crystal, space group, theory, zz component of the In electric-field-gradient tensor in its principal axis system [×10²¹ V/m²], η_Q(In), In quadrupolar coupling magnitude [MHz], highest ν_NQR(In) [MHz], zz component of the V electric-field-gradient tensor in its principal axis system [×10²¹ V/m²], η_Q(V)
K3InV2O8, P-3m1, r2SCAN, -1.39, 0.00, 25.9, 4.32, -3.09, 0.00